Simulation summary

With PBEsol, we obtain for NbW3Ti2C3 (P3m1) a K0 of 259 GPa.
With PBEsol, we obtain for PtAlSn (F4̄3m) a K0 of 125 GPa.
With PBEsol, we obtain for SrCa2NSb (P4/mmm) a K0 of 58 GPa.
With PBEsol, we obtain for PtZn₂Al (Pmmn) a K0 of 145 GPa.
Calculations on PdNiAgIn₂ (P3m1) with PBEsol yield a K0 of 116 GPa.
With PET-OMAD-S (machine-learned potential), we obtain for TiOsIrIn (F4̄3m) a K0 of 226 GPa.
Calculations on NaSeO4 (P-1) with HSE06 yield a K0 of 28 GPa.
With PBEsol, we obtain for BeCuAgSiS4 (I-4) a K0 of 87 GPa.